First-principles data

- Pd(111) + 15.3 F/nm² (adsorbed on the bare surface), surface unit cell of 0.79 nm²: r2SCAN+rVV10 (remark: a rebuilt layer, which a real surface needn't reach; from a provisional projection; its electronic state is in doubt; r2SCAN+rVV10's magnetism here may be an artefact) average ICOHP per intact Pd–Pd back bond before the surface is modified, for a lifted surface Pd that goes on to bind 4 added F -0.96 eV, average ICOHP of the intact back bonds to Pd after modification, for a lifted surface Pd atom bonded to 4 added F -0.33 eV